Simulation summary

With r²SCAN, we obtain for cubic Er3Pd20P6 in Fm-3m a C11 of 238 GPa, a C12 of 134 GPa and a C44 of 33.2 GPa.